Computed values

the reaction Mo(CH2CHCH2)Cp(CO)2* → MoCp(CO)2* + CH2CHCH2* on Mo(110) precovered with 4.6 H per nm², 1.75 nm² cell by optB88-vdW//rev-vdW-DF2 (remark: the same calculation in rev-vdW-DF2 missed its lab check on clean surfaces' barriers; only an estimate, as no saddle converged; the clean surface's value is doubtful) -> energy of the transition state less that on the clean surface, both relative to the gas 0.08 eV
α-quartz SiO2 in P3221, Sc on Si's site by HSE06 (remark: this charge state isn't settled) -> distance from the Sc atom to its nearest neighbour, O (charge +3) 1.85 Å, displacement of the Sc atom from the lattice site (charge +3) 2.01 Å, distance from the Sc atom to its nearest neighbour, O (charge +2) 1.88 Å, displacement of the Sc atom from the lattice site (charge +2) 1.87 Å, distance from the Sc atom to its nearest neighbour, O (charge +1) 1.86 Å, displacement of the Sc atom from the lattice site (charge +1) 1.56 Å
amorphous HfO2 with 6.7 OH/nm², reaction tBuCOOH → O2CtBu* + H* (by O-H scission; tBuCOOH = pivalic acid), 10 Pa gas pressure, 1.19 nm² cell by transition-state theory on r2SCAN+rVV10 (remark: this method missed its lab check on sticking probabilities; a lower path may exist; an unconfirmed saddle; one patch of a glass that a learned potential made; other bonds change too; the product can fall back, so it assumes a further step that takes 1 s; with estimated vibrations) -> log10 of the net rate per site in s⁻¹, ignoring competing reactions (150 °C) 2.2, log10 of the net rate per site in s⁻¹, ignoring competing reactions (250 °C) 1.7, log10 of the net rate per site in s⁻¹, ignoring competing reactions (350 °C) -0.2, log10 of the net rate per site in s⁻¹, ignoring competing reactions (450 °C) -2.1
InGaZnO4 in No. 10, V_{In}, ordered cation distribution, stable (not metastable) configuration for each charge state by HSEsol (remark: a doubtful state; not checked against measurements) -> transition level above valence band (0/-2) 1.38 eV, pressure coefficient of the transition level's height above the valence band (0/-2) -14 meV/GPa, pressure coefficient of the transition level's depth below the conduction band (0/-2) 37 meV/GPa
amorphous In-Ga-Zn oxide (In:Ga:Zn = 2:1:2), In atom (neighbours O at 2.09, 2.18, 2.20, 2.20 and 2.22 Å; nearest metal Zn at 3.05 Å; 4.85 Å from the defect) at an O vacancy (charge +1; the missing O was bonded to 2 In and 2 Zn; nearest metals Zn at 1.8 Å, Zn at 1.9 Å, In at 2.2 Å, In at 2.6 Å and Ga at 3.3 Å) by HSE06 on r2SCAN geometries (remark: not checked against measurements; a learned potential made the glass; it may ionize in a larger cell; this method's Ga and In couplings were 30 to 70% too small in two measured radicals; the isotropic part lacks core polarization; this form is never the stable one in HSE06) -> isotropic ¹¹⁵In hyperfine coupling 77.9 MHz, principal ¹¹⁵In hyperfine value (smallest in size) 77.1 MHz, principal ¹¹⁵In hyperfine value (middle in size) 77.3 MHz, principal ¹¹⁵In hyperfine value (largest in size) 79.3 MHz
clean ruthenium (0001) surface, reaction Ru(C6H6)(chd) → Ru(chd)* + C6H6* (Ru(C6H6)(chd) = (benzene)(1,3-cyclohexadiene)ruthenium) at a full inhibitor layer of bis(dimethylamino)dimethylsilane (bound by SiMe2(NMe2)2 → SiC6H17N2* + ½ H2; 1.9 per nm²), 1.57 nm² supercell by r2SCAN+rVV10 (remark: not checked against measurements; the inhibitors move aside, over an unknown barrier) -> reaction energy (from the separated reactants to the adsorbed products) -0.83 eV
biaxially strained H-covered Si(001)-(2×1), ε = +1.5%, reaction Ge2H6(g) + H* → GeH3* + GeH4(g) (exchange with a surface group; the molecule's Ge atom gives one of its own H atoms to the leaving group, and takes the surface's) at a surface Si atom, 2.44 nm² surface cell by transition-state theory on ωB97M-V//r2SCAN+rVV10 with a CCSD(T) cluster correction (remark: not checked against measurements) -> log10 of the rate constant of crossing the barrier in s⁻¹ (from the adsorbed state, 800 °C) 5.4, log10 of the rate constant of crossing the barrier in s⁻¹ (from the adsorbed state, 1000 °C) 6.8